When WO3 (space group Pbcm) (-0.75% uniaxial strain along [100]) is calculated with HISS+SOC, the calculated lowest direct bandgap is 3.276 eV. Experiment gives unstrained WO3 (P21/c) a smallest direct gap of 3.5 eV (direct optical gap, photoelectrochemical). When Li2Ta2SeS3 (space group P3m1) is calculated with AM05, the calculated lowest direct bandgap is 1.357 eV. When Zn2MgS2Se (space group P3m1) (on the lattice of CdZn2S2Se) is calculated with GW (G₀W₀@HSE06), the calculated lowest direct bandgap is 3.282 eV. When B2NP (space group R3m) (+1.5% biaxial strain in the (0001) plane) is calculated with HISS, the calculated lowest direct bandgap is 2.974 eV, the E_strained − E_unstrained is 6.927 meV/atom and the average in-plane stress (σ_xx + σ_yy)/2 (tensile > 0) is 8.429 GPa. When BiKRbCs (space group F-43m) (on the lattice of CsRbKSb) is calculated with r²SCANh, the calculated lowest direct bandgap is 1.465 eV. We ran HSE on Al2GaInN4 (space group P-42m) (+2.4% biaxial strain in the (110) plane, other dimensions held) and found that its calculated lowest direct bandgap is 2.719 eV. When Ga4CdZnO8 (space group C2/m) (+2.4% shear strain between [001] and [010]) is calculated with B3LYP, the calculated lowest direct bandgap is 3.032 eV. We ran optB86b-vdW on PbGe2Cl6 (space group C2/m) and found that its calculated lowest direct bandgap is 2.829 eV.